Simulation summary

The (110) surface of HfTiGe2Si2 [F222] (8.6 Å film) was studied in DFT (PBEsol), where its surface energy γ equals 2.15 J m⁻².
Within DFT-LDA, the (110) surface plane of blue gold (AuIn₂) (6.9 Å film) (remark: doubtful: it includes the strain energy of another functional's geometry) is found to have a surface energy γ of 0.91 J m⁻².